First-principles data

SiH4* + Cl* → SiH3* + HCl* step on Si-terminated NbSi2(10-12) bearing a Cl precoverage of 9.1 atoms per nm², 1.53 nm² cell by rev-vdW-DF2 (remark: this method missed its lab check on clean surfaces' barriers; the surface itself rearranges; an adsorbed state may be short-lived; the layer rearranges into a higher form than its reference, and a lower one may exist; the layer has a lower arrangement that the search missed; the barrier may be too high, as the path starts above the reactants' lowest state; the search may have missed a lower arrangement of the layer; may include a further rebuilding of the surface) → activation energy relative to the separately adsorbed reactants 2.78 eV
interstitial H near the Si(111)/SiO2 interface, 3.4 Å into the amorphous SiO2 from interface 1, bonded to 1 O at charge +1, bonded to 1 Si at charge -1 by TASK (remark: one site in one model; one charge is only metastable; its rebonding leaves an atom further out short of a bond; the H stays a proton, with its electrons on the stack's own atoms; the same calculation in HSE06 missed its lab check) → thermodynamic transition level ε(+1/0) relative to the Si valence band maximum 1.51 eV
vitreous Y2O3, one H2 molecule, at one cell's bottleneck, in a ring of 5 Y and 5 O atoms, centred 1.3 Å from the nearest atom of the undisturbed glass, closest contact H to O 1.81 Å, at the transition state by r²SCAN+rVV10 (remark: a learned potential made the glass; bonds of the glass change; for the intact gas, which may also react with the glass) → QTAIM charge of the molecule -0.09 e, molecular bond length d 0.782 Å, largest single-atom displacement of the glass network 1.05 Å, distortion energy of the glass matrix 1.00 eV
TiN(111) with a full layer of NH in place of the next N layer, band of the bend of NH bonded to three Ti (9 modes per cell) at the reacting site after the step N-H* + MoO2Cl2 → N-MoO2Cl* + HCl, 0.9 nm² cell by r²SCAN+rVV10 (remark: such values missed their lab check in r2SCAN+rVV10; an idealized termination; the product may have lower forms) → lower end of the band's harmonic frequency range 639 cm^-1, ν̃_harm of the band's highest-wavenumber component 725 cm^-1
Cr at the symmetric [1-100] tilt grain boundary with (11-22) boundary plane in hcp Ru, substituting on the most compressed Ru site, one solute atom per 0.95 nm² by DFT-r2SCAN (remark: this method missed its lab check) → dopant or impurity segregation energy, bulk Ru substitutional site as zero (negative if trapped) -0.05 eV
HfZrO4 (space group Pc), Al on Zr's site next to interstitial H, polar orthorhombic phase, Hf and Zr in alternate (001) planes, charge -1, spin 1/2, about C1 symmetry, nucleus: Hf with 7 O at 2.06 to 2.24 Å, 3.45 Å from the atom with the most spin by PBEsol on HSE06 geometries (remark: hardly checked against measurements for such a metal; this charge is never the stable one; the isotropic part lacks core polarization) → isotropic hyperfine coupling constant of ¹⁷⁷Hf 30.1 MHz, ¹⁷⁷Hf anisotropic hyperfine parameter b (A∥ = a + 2b) -0.87 MHz
amorphous InGaZnO4 after 7.7 per nm² O-to-2 F replacements on the bare surface, recoil ejection of InF from the surface, kick along the outward normal to the group InF as a whole with ligands that it shared with its neighbours, which has 2 In-O, 3 In-F and 1 F-Zn bonds to the surface and whose In lies 1.78 Å below the highest atom, 1.16 nm² cell at 0 K, one trajectory after a recoil of 9.486 eV, the departing fragment being the kicked atoms with any ligands that hung on them, less any that have broken away by r²SCAN molecular dynamics (remark: may be off, as the trajectory didn't conserve energy well; a learned potential made the glass) → local magnetic moment of the ejected fragment (atomic spheres) at 15.22 fs 0.00 μ_B, local magnetic moment of the ejected fragment (atomic spheres) at 31.8 fs 0.00 μ_B, local magnetic moment of the ejected fragment (atomic spheres) at 48.55 fs 0.00 μ_B, local magnetic moment of the ejected fragment (atomic spheres) at 66.69 fs 0.00 μ_B, local magnetic moment of the ejected fragment (atomic spheres) at 90.94 fs 0.00 μ_B, local magnetic moment of the ejected fragment (atomic spheres) at 121.6 fs 0.00 μ_B
amorphous WO3, reaction W-O + NH3 → W-NH2 + H-O of one molecule with one W-O bond, at one 1.69 Å bond picked as typical, with the attacked W bonded to 6 O, and the leaving O to 1 W by PBE0-D3(BJ) on r²SCAN+rVV10 geometries (remark: barely checked against measurements; a learned potential made the glass; its cells are open ones, with large voids; probably about 0.2 eV too low, to judge by coupled cluster on molecules; the search is unsure in glasses with a metal; the attacked bond doesn't fully break) → energy of the activated complex relative to the free gas and the bare glass 0.99 eV
bare Al(111), band of the Al-Cl stretch of Cl bonded to Al and Mo (3 modes per cell) at the reacting site after the step MoOCl4 → MoOCl3* + Cl*, 1.1 nm² cell by rev-vdW-DF2 (remark: the product may have lower forms) → mean bond distance of the stretching bonds 2.342 Å
Si3H8* + I* → SiH3SiH2SiH2* + HI* step on Si-terminated TaSi2(10-12) bearing an I precoverage of 6.5 atoms per nm², 1.53 nm² cell by RPBE//rev-vdW-DF2 (remark: the surface itself rearranges; an adsorbed state may be short-lived; it may split as it lands; the barrier may be too high, as the path starts above the reactants' lowest state; the layer rearranges into a higher form than its reference, and a lower one may exist; the search may have missed a lower arrangement of the layer; a lower path, on which other bonds change too, may exist) → activation energy relative to the separately adsorbed reactants 3.02 eV
cluster of 6 Sb atoms on W(110) precovered with 0.5 ML of O at threefold sites in a (2×1) pattern, lowest form found, unreacted with the surface by DFT-PBEsol (remark: the same calculation in r2SCAN+rVV10 missed its lab check; a larger cell may hold a lower, longer shape; the flat form isn't level) → fragmentation energy into adsorbed clusters of 4 and 2 atoms -0.04 eV
tetragonal rutile SnO2, tungsten incorporated on the tin sublattice (W_Sn), charge +1, spin 1/2, about D2h symmetry, nucleus: O with 3 Sn at 2.06 Å, 3.61 Å from the atom with the most spin, mean of 4 alike by r²SCAN on HSE06 geometries (remark: sensitive to the k-mesh; in a test radical the isotropic part was over 25% off the all-electron value) → isotropic hyperfine parameter a for ¹⁷O -1.28 MHz, anisotropic ¹⁷O hyperfine coupling constant b (A∥ = a + 2b) 0.23 MHz
elementary step RhCl(CO)2* + Al* → Rh(CO)2* + AlCl* on Rh(100) by r²SCAN+rVV10//rev-vdW-DF2 (remark: this method puts whole depositions too far uphill) → reaction energy for separately adsorbed reactants and products -0.57 eV
elementary step CH3N(CH3)CH2CHNCH* + * → N(CH3)2* + CH2CHNCH* on Al-terminated NiAl(100) by harmonic transition-state theory on optB88-vdW//rev-vdW-DF2 (remark: the same calculation in rev-vdW-DF2 missed its lab check on barriers) → log₁₀ of the forward rate constant k_f (s⁻¹) at 200 °C 6.8, log₁₀ of the forward rate constant k_f (s⁻¹) at 300 °C 8.0, log₁₀ of the forward rate constant k_f (s⁻¹) at 400 °C 8.9, log10 of the reverse rate constant in s⁻¹ at 300 °C, per site at unit coverages 0.8
fluorinated beta-Ga2O3(010), 11.6 F/nm², ligand transfer F* + TiBr4 → Br* + TiFBr3, which hands Br to a top Ga atom (originally bonded to 3 F and 2 O), 1.37 nm² cell by HSE06-D3(BJ)//r²SCAN+rVV10 (remark: not checked against measurements; the surface is metastable, as it has a lower form) → energy of the most strongly bound state found relative to the separated reactants -2.52 eV, energy of the separated products relative to the most strongly bound state found 1.65 eV
a-InGaZnO (In:Ga:Zn = 2:1:3), In atom (with a share of the trapped electrons; neighbours O at 2.07, 2.11, 2.21 and 2.64 Å; nearest metal In at 2.74 Å; 3.52 Å from the defect) at interstitial H (charge -1; as a hydroxyl; nearest metals Zn at 2.4 Å, Zn at 2.5 Å, Ga at 2.5 Å, In at 2.8 Å and Ga at 3.0 Å) by LAK on r²SCAN geometries (remark: such values missed their lab check, which had only other elements; a learned potential made the glass; metals trap two of the electrons, and in HSE06 such forms are almost never as stable as charge +1; includes a lasting rearrangement of the glass) → ¹¹⁵In NQCC (C_Q) -310 MHz, η (EFG) 0.81